{"formula": "MnIr₃Al₄", "sg": "Pmmm", "xc": "DFT (r2SCAN)", "interband ε2 (3 eV)": 13, "interband ε2 (5 eV)": 7.7}
{"formula": "Sr₃Mn₂WO₉", "sg": "P-3m1", "xc": "r2SCAN+U", "interband ε2 (3 eV)": 0.73, "interband ε2 (5 eV)": 5.8}
{"formula": "HoCuAl", "sg": "P-62m", "xc": "DFT (r2SCAN)", "interband ε2 (0.5 eV)": 47, "interband ε2 (0.75 eV)": 37, "interband ε2 (1 eV)": 31, "interband ε2 (1.25 eV)": 24, "interband ε2 (1.5 eV)": 25, "interband ε2 (2 eV)": 18}
{"formula": "Co₂NbIn", "sg": "Fm-3m", "xc": "DFT (r2SCAN)", "interband ε2 (3 eV)": 22, "interband ε2 (5 eV)": 8.3}
{"formula": "ZrTi2Pt9", "sg": "P4/mmm", "xc": "DFT (r2SCAN)", "interband ε2 (3 eV)": 35, "interband ε2 (5 eV)": 8.6}
{"formula": "Co₃Ga", "sg": "P6₃/mmc", "xc": "DFT (r2SCAN)", "interband ε2 (3 eV)": 12, "interband ε2 (5 eV)": 5.9}
{"formula": "Sr3Ag4Al4", "sg": "I-43m", "xc": "DFT (r2SCAN)", "interband ε2 (3 eV)": 7.7, "interband ε2 (5 eV)": 3.9}
{"formula": "NbNiRuZn", "sg": "I-4m2", "xc": "DFT (r2SCAN)", "interband ε2 (0.5 eV)": 33, "interband ε2 (0.75 eV)": 34, "interband ε2 (1 eV)": 26, "interband ε2 (1.25 eV)": 28, "interband ε2 (1.5 eV)": 31, "interband ε2 (2 eV)": 35}
{"formula": "Sr₂PtAu₃Sn₄", "sg": "P-4m2", "xc": "DFT (r2SCAN)", "interband ε2 (0.5 eV)": 60, "interband ε2 (0.75 eV)": 35, "interband ε2 (1 eV)": 27, "interband ε2 (1.25 eV)": 22, "interband ε2 (1.5 eV)": 16, "interband ε2 (2 eV)": 15}
{"formula": "Fe₆CoPt", "sg": "R-3m", "xc": "DFT (r2SCAN)", "interband ε2 (0.5 eV)": 61, "interband ε2 (0.75 eV)": 56, "interband ε2 (1 eV)": 34, "interband ε2 (1.25 eV)": 30, "interband ε2 (1.5 eV)": 24, "interband ε2 (2 eV)": 20}
{"formula": "Ni₅Ga₂Al", "sg": "Cmmm", "xc": "DFT (r2SCAN)", "interband ε2 (3 eV)": 8.5, "interband ε2 (5 eV)": 10}
{"formula": "Mg₁₄HfZn", "sg": "P-6m2", "xc": "DFT (r2SCAN)", "interband ε2 (3 eV)": 7.2, "interband ε2 (5 eV)": 1.3}